Calculated properties

Ho1 Po1 [I4/mmm], +3% biaxial strain in the (001) plane, other dimensions held; LDA; net magnetic moment 0.00 μB/atom
Ge1 Mn4 Si3 Sr2 [Amm2], at 4 GPa; BEEF-vdW; net magnetic moment 0.76 μB/atom
Al1 Fe4 [I4/m]; PBEsol; net magnetic moment 1.69 μB/atom
C4 Cr1 Si1 Ti2 [P3m1], on the lattice of WTi2SiC4; MS1; net magnetic moment 0.25 μB/atom
As1 Cl1 Fe2 [R3m]; SCAN; net magnetic moment 1.23 μB/atom
Ba3 O6 V2 [I4/mmm]; OFR2; net magnetic moment 0.30 μB/atom
NbAlCo [P63/mmc], on the lattice of NbRuCo; r2SCAN; net magnetic moment 0.00 μB/atom
Co5 Pd2 [C2/m]; r2SCAN; net magnetic moment 1.43 μB/atom
Pt4 Ru1 Ta1 [F-43m]; MS-B86bl; net magnetic moment 0.21 μB/atom
Ag1 Cl6 Ni1 Rh1 [P-31m]; PBEsol+SOC; net magnetic moment 0.22 μB/atom
Ag2 Co1 Ge1 Se4 [Pmn21], spins up-up-down-down; LDA (remark: doubtful: this method may have relaxed the cell to another structure than the given one); net magnetic moment 0.00 μB/atom
K2MnSe2 [Ibam]; r2SCAN+rVV10 (remark: not the ground state); net magnetic moment 1.00 μB/atom
IrNi4Ag [P3m1]; TPSS; net magnetic moment 0.49 μB/atom
Co1 Zn1 [P4/mmm]; r2SCAN (remark: doubtful: it relaxed to a cell whose proportions differ from the given one's by over 8%); net magnetic moment 0.81 μB/atom
Sr2CoPd3Al4 [P-4m2], on the lattice of Sr2CoPd3Ga4; LDA; net magnetic moment 0.00 μB/atom
CrAu3 [Pm-3m], +2% biaxial strain in the (001) plane; TM; net magnetic moment 1.12 μB/atom